With PBEsol on HSE06 geometries, we obtain for a nearest-neighbor Hf_Al–Ti_Al pair in AlN (aluminum nitride) (charge +1, spin 1/2, about Cs symmetry, nucleus: Al with 4 N at 1.87 to 1.91 Å, 2.96 Å from the atom with the most spin, mean of 2 alike) a ²⁷Al C_Q of 3.78 MHz and a site spin magnetisation (Voronoi-cell integration) of 0.004 electrons. Calculations on interstitial Co in α-Al2O3 (space group R-3c) (charge +1, spin 1, about S6 symmetry, nucleus: Al with 6 O at 1.84 to 2.01 Å and 1 Co at 2.18 Å, 2.18 Å from the atom with the most spin, mean of 2 alike) with DD-PBE0 on HSE06 geometries yield a ²⁷Al C_Q of -5.22 MHz and a site spin magnetisation (Voronoi-cell integration) of -0.013 electrons.